With PBE, we obtain for Ge_Ga (site 2 of 5) in ordered Ga0.625Al0.375N [P3m1, #156] (on 1 of 15 sublattice sites) a lattice constant a of 3.190 Å, a lattice constant c of 20.76 Å, a mean distance from the doped site to its 4 nearest neighbours of 1.923 Å and a change in volume per atom of 0.822 %.

Calculations on ordered Sc0.5In0.5N [P3m1, #156] with PBEsol yield a lattice constant a of 3.597 Å, a lattice constant c of 15.52 Å, a density of 5.381 g/cm³, a mean distance to the nearest neighbour of 2.108 Å and a mean distance from In to its 4 nearest neighbours of 2.166 Å.

Calculations on Al_Si (site 4 of 13) in ordered Ge0.1875Si0.8125 [P1, #1] (on 1 of 26 sublattice sites) with r2SCAN yield a lattice constant a of 3.874 Å, a lattice constant b of 6.729 Å, a lattice constant c of 12.90 Å, a mean distance from the doped site to its 4 nearest neighbours of 2.433 Å and a change in volume per atom of 0.776 %.

With PBEsol, we obtain for Sn_Sb (site 2 of 2) in AgAlSb4O12 [P2/m, #10] (12.5% Sn substitution) a lattice constant a of 4.456 Å, a lattice constant b of 9.127 Å, a lattice constant c of 5.201 Å, a mean distance from the doped site to its 6 nearest neighbours of 2.072 Å and a change in volume per atom of -1.085 %.